Simulation summary

[harmonic transition-state theory on RPBE//rev-vdW-DF2] the reaction SiH2I2* → SiH2I* + I* on Ni-terminated δ-Ni2Si(100) (axes b < a < c) precovered with 13.4 Si per nm², 1.05 nm² cell (remark: the surface itself rearranges; the saddle is mainly another motion than the bond's breaking): 300 °C reverse rate constant per site at unit coverages, log10(k/s⁻¹) = -4.0, log10 of the reactive sticking coefficient at 300 °C = -10.5
[harmonic transition-state theory on RPBE//rev-vdW-DF2] surface dissociation step SiCl₃F* + * → SiCl₃* + F* on Co/Si-terminated CoSi₂(110) (remark: the path may rise further; only an estimate, as no saddle converged): 300 °C reverse rate constant per site at unit coverages, log10(k/s⁻¹) = 1.9, log10 of the reactive sticking coefficient at 300 °C = -14.4